DFT results

Formula	Symmetry	Functional	Result
triclinic C26H32N2	P-1	r2SCAN+rVV10	energy separation between the two highest valence bands 0.15 eV
trigonal iron cobalt germanide Fe2Co3Ge	P-3m1	r2SCAN	logarithmic volume derivative of the magnetic moment 0.28; incompressibility K 205 GPa
monoclinic zirconium tetrabromide	C2/c	r2SCAN+rVV10	shortest Zr–Br bond length 2.48 Å
SrCaFeO4	I4mm	r2SCAN+U	position of the reflectivity dip 720 nm; dip reflectance 10 %
tetragonal Sr-Cu-Al compound SrCu4Al4	I4/m	r2SCAN	Sr 4d PDOS at EF (states/eV/Sr atom) 0.31; Cu 3d PDOS at EF (states/eV/Cu atom) 0.034; Al 3p PDOS at EF (states/eV/Al atom) 0.17
monoclinic SrLaMnNbO6	Pc	r2SCAN+U	elastic stiffness constant C44 81.8 GPa; elastic stiffness constant C55 73.8 GPa; elastic stiffness constant C66 55.0 GPa; elastic stiffness constant C15 1.4 GPa; elastic stiffness constant C25 -4.0 GPa; elastic stiffness constant C35 4.9 GPa
orthorhombic Y-Zn-Sn compound Y2Zn3Sn3	Pmmm	r2SCAN	reflectance at 450 nm 67 %; reflectance at 550 nm 69 %; reflectance at 633 nm 69 %; reflectance at 650 nm 68 %
Fr2VOF4·H2O	C2/c	HSE06	calculated Eg (direct) 4.15 eV; calculated Eg^SOC 4.15 eV
Ti2Co2Sn	R-3m	r2SCAN	shear modulus μ 75.4 GPa; modulus of elasticity 191 GPa; Poisson ratio (ν) 0.27; mass per unit volume 7.60 g/cm³; incompressibility K 136 GPa; universal elastic anisotropy (AU) 0.68
tetragonal Ti-Rh-Ir compound Ti5Rh4Ir	P4/mmm	r2SCAN	real permittivity ε′ at 633 nm 2.5; Im(ε) at 633 nm 23
TlIr2F11	Ibam	r2SCAN	energy above hull (E_hull) 20 meV per atom; cohesive energy (E_coh) 3.58 eV per atom; mass per unit volume 5.33 g/cm³; spin-orbit-corrected formation energy per atom -1.728 eV per atom
monoclinic silver mercury chloride Ag3Hg2Cl8	C2/m	r2SCAN+rVV10	N(EF) including spin-orbit coupling 0.60 per eV per atom
monoclinic strontium tin silicide Sr4Sn5Si2	P2/m	r2SCAN	Si–Si nearest-neighbor distance 2.36 Å; shortest Sn–Si bond length 2.66 Å; Sn–Sn nearest-neighbor distance 2.94 Å; shortest Sr–Si bond length 3.43 Å
rhombohedral lead bismuth platinum iodide PbBi6PtI12	R-3	r2SCAN+rVV10	elastic stiffness constant C15 -1.4 GPa
hexagonal hafnium aluminum carbide Hf4Al3C6	P63/mmc	r2SCAN	N(EF) 0.063 per eV per atom
Ti5Mn	P4/mmm	r2SCAN	position of the reflectivity dip 670 nm; dip reflectance 49 %
orthorhombic barium copper silicide BaCuSi2	Pmmn	r2SCAN	volume 21.8 A^3/atom
La4Si2Sb	I-42d	r2SCAN	reflectance at 450 nm 44 %; reflectance at 550 nm 41 %; reflectance at 633 nm 41 %; reflectance at 650 nm 41 %
Hf3Rh5	Pbam	r2SCAN	shortest Hf–Rh bond length 2.63 Å
tetragonal Y-V-Co compound YV2Co2	I4/mmm	r2SCAN	shear modulus μ 58.2 GPa; modulus of elasticity 154 GPa; Poisson ratio (ν) 0.33; mass per unit volume 6.65 g/cm³; incompressibility K 145 GPa; universal elastic anisotropy (AU) 0.17
tetragonal Y-Fe-Au compound Y2FeAu	P4/mmm	r2SCAN	mean local plus induced spin moment per Fe atom 2.04 Bohr magnetons
orthorhombic strontium cobalt gallium carbide Sr2Co2GaC	Immm	r2SCAN	worst-axis ρ0λ 226 ×10⁻¹⁶ Ω m²
monoclinic Zr-Co-Ru compound Zr8Co2Ru	C2/m	r2SCAN	interband part of Im ε(ω) at a photon energy of 3 eV 20; interband part of Im ε(ω) at a photon energy of 5 eV 9.9
RbNp2S6	Immm	r2SCAN+rVV10	E_form -1.56 eV per atom